DFT results

We ran r2SCAN+rVV10 on a (110)-cut slab of B1-MgO (Fm-3m) with 10 cationic layers and vacuum on both sides (2×2 cell, with 5 H2O taken up on each face per 50 Å² cell) (remark: not checked against measurements; some molecules are loosely bound and turn easily; sensitive to the arrangement of H; the k-mesh can miss a band edge) and found that its electron affinity E_vac − EC (bulk EC, avg. of both faces) is 0.96 eV.
When a substrate-free Hf0.5Zr0.5O2 film 4 cation layers thick, cut parallel to the (111) plane of the non-polar Pbcn crystal (indexed on a 4.9 × 5.7 × 5.2 Å cell, Hf and Zr in alternate planes, bare) is calculated with one-shot HSE06 on r2SCAN+rVV10 orbitals and geometries (remark: not checked against measurements; it may have no barrier to the lower form; only metastable; the k-mesh can miss a band edge), the electron affinity Eea of the termination with the higher vacuum energy, using the bulk conduction band edge is 2.14 eV and the electron affinity measured from the bulk EC to the lower of the two surface vacuum levels is 2.02 eV.
We ran one-shot HSE06 on r2SCAN+rVV10 orbitals and geometries on an isolated slab with 8 metal-atom layers built from bulk P21/c ZrO2 in the (111) orientation (with 4 × (O replaced by 2 F) on each face per 49 Å² cell) (remark: not checked against measurements; the k-mesh can miss a band edge) and found that its electron affinity E_vac − EC (bulk EC, avg. of both faces) is 5.21 eV.
We ran r2SCAN+rVV10 on an isolated slab with 5 metal-atom layers built from bulk P42/nmc HfO2 in the (100) orientation (indexed on a 3.6 × 3.6 × 5.2 Å cell, bare) (remark: not checked against measurements; the k-mesh can miss a band edge) and found that its electron affinity E_vac − EC (bulk EC, avg. of both faces) is 1.02 eV.
We ran r2SCAN+rVV10 on an unsupported w-GaN(11-20) film (P6_3mc, 10 cation layers) (with 4 H2O taken up on each face per 29 Å² cell) (remark: not checked against measurements; some molecules are loosely bound and turn easily; sensitive to the arrangement of H; the k-mesh can miss a band edge) and found that its electron affinity E_vac − EC (bulk EC, avg. of both faces) is 3.17 eV.
When an unsupported (110) slab of rutile TiO2 (space group P42/mnm) containing 4 cation layers (2×1 cell, with 1 × (O replaced by 2 F) on each face per 38 Å² cell) is calculated with r2SCAN+rVV10 (remark: not checked against measurements; the k-mesh can miss a band edge), the electron affinity E_vac − EC (bulk EC, avg. of both faces) is 5.88 eV.